First-principles data

Task: estimate the DFT-r2SCAN result for Sr2Ag6Sn [P-3m1].
Answer: intraband plasma frequency 3.98 eV, root-mean-square Fermi velocity 6.02 ×10⁵ m/s, ρλ 21.3 ×10⁻¹⁶ Ω m², lowest Drude plasma frequency 3.79 eV, max. plasma freq. 4.35 eV and ρλ along the most favorable axis 18.5 ×10⁻¹⁶ Ω m²